With PBEsol ΔSCF on r2SCAN+rVV10 geometries, we obtain for a surface Cu atom (bonded to 9 Cu, and to Cl of the adsorbate; level with the adsorbate-free surface's top heavy atom; one of 4 alike) beside intact adsorbed MoCl5 on bare Cu(111) slab (adsorption density 1.14 nm⁻²) (remark: its lab check passed, but had no case like this; may include a change of magnetic state) a core-level Cu 2p3/2 binding energy (from the Fermi level, calibrated to one measured line) of 932.60 eV and a core-level Cu 2p3/2 binding-energy shift (relative to the substrate's own line) of -0.22 eV.